DFT results

Compound; Space group; Method; Colour parameter L*; CIELAB a*; CIE b*; CIELAB chroma C*
Cr5Rh; P4/mmm; r2SCAN; 79; -1; 2; 2